Calculated properties

According to r²SCAN, YSi3 (100) (I4/mmm) has a surface formation energy of 0.8 J/m².